When francium magnesium nickel fluoride (FrMgNiF6) (Imma) is calculated with r2SCAN+U, the formation energy is -2.85 eV/atom.

When CaCoIn4 intermetallic (Cmcm) is calculated with r²SCAN, the mean Bader charge (Ca) is 1.36 e, the mean Bader charge (Co) is -0.50 e and the mean Bader charge (In) is -0.22 e.

When V3Ir7 intermetallic (C2/m) is calculated with r²SCAN, the permittivity at 633 nm (ε1) is 1.5 and the permittivity at 633 nm (ε2) is 46.

We ran r2SCAN+rVV10 on OsOF5 (Pna21) and found that its electrons per atom (filled shells, Os 5d) is 4.6, its band centre from the valence band top (filled shells, Os 5d) is -6.44 eV, its electrons per atom (filled shells, O 2p) is 4.2, its band centre from the valence band top (filled shells, O 2p) is -4.16 eV, its electrons per atom (filled shells, F 2p) is 5.4 and its band centre from the valence band top (filled shells, F 2p) is -3.65 eV.